Within HSE06+BSE, C3ClN in P21/m is found to have a binding energy of the lowest zero-momentum exciton of 2.908 eV and a lowest bright exciton energy of 4.363 eV. Within HSE06+BSE, monoclinic K4HClBr2 in P2/m is found to have a binding energy of the lowest zero-momentum exciton of 1.567 eV, a lowest bright exciton energy of 3.474 eV and a n at 589 nm including e–h interaction of 1.851. Within HSE06+BSE, trigonal barium strontium niobium oxide (Ba3SrNb2O9) in P-3m1 (-4.5% biaxial strain in the (10-10) plane) is found to have a binding energy of the lowest zero-momentum exciton of 0.575 eV and a n at 589 nm including e–h interaction of 2.232. Within HSE06+BSE, monoclinic RbAsS2 in Cc is found to have a binding energy of the lowest zero-momentum exciton of 0.994 eV and a lowest bright exciton energy of 1.873 eV. cubic Sr2TiGeO6 in Fm-3m was studied in HSE06+BSE, where its binding energy of the lowest zero-momentum exciton equals 0.684 eV and its n at 589 nm including e–h interaction equals 2.285. rhombohedral ScAsO3 in R3m was studied in HSE06+BSE, where its binding energy of the lowest zero-momentum exciton equals 0.907 eV, its lowest bright exciton energy equals 5.065 eV and its n at 589 nm including e–h interaction equals 2.157. Within G0W0+BSE, rhombohedral NaH3N3C3O3Cl in R3m (-2.25% biaxial strain in the (0001) plane, other dimensions held) is found to have a binding energy of the lowest zero-momentum exciton of 3.623 eV and a n at 589 nm including e–h interaction of 1.570. orthorhombic aluminum niobium oxide (AlNbO4) in Pnc2 (+2.4% uniaxial strain along [100]) was studied in HSE06+BSE, where its binding energy of the lowest zero-momentum exciton equals 0.841 eV, its lowest bright exciton energy equals 4.108 eV and its n at 589 nm including e–h interaction equals 2.288. monoclinic Y2Ge2O7 in C2/m was studied in G0W0+BSE, where its binding energy of the lowest zero-momentum exciton equals 0.716 eV, its lowest bright exciton energy equals 6.204 eV and its n at 589 nm including e–h interaction equals 1.777. Experiment gives Y2Ge2O7 (P41212) a refractive index of 1.84. Within HSE06+BSE, alpha-MgSO4 (at 5 GPa) is found to have a binding energy of the lowest zero-momentum exciton of 1.227 eV and a n at 589 nm including e–h interaction of 1.671. Measurements on MgSO4 (orthorhombic, Cmcm) at ambient pressure find a refractive index of 1.56 (at 589 nm, single value). GeTiO4 in Cc (-2% biaxial strain in the (100) plane) was studied in G0W0+BSE, where its binding energy of the lowest zero-momentum exciton equals 2.108 eV and its n at 589 nm including e–h interaction equals 1.726. Within G0W0+BSE, tetragonal cesium molybdenum fluoride (Cs2MoF5) in P4/mmm (remark: not the ground state) is found to have a binding energy of the lowest zero-momentum exciton of 4.056 eV.